Crystal	System	Method	Remark	Vacancy-mediated migration barrier of substitutional Pt on Cu sites along [-101], as an Pt–vacancy pair [eV]	Vacancy-mediated migration barrier of substitutional Pt on Cu sites along [1-21], as an Pt–vacancy pair [eV]
Pt transport along the coincidence interface of Cu(111) with β-Si3N4(0001)	matched at 9:1 surface cells, rotated by 0°, Si3N4 strained by -0.3% and -0.3%	RPBE	the same calculation in r2SCAN missed its lab check; an idealized interface	1.24	1.24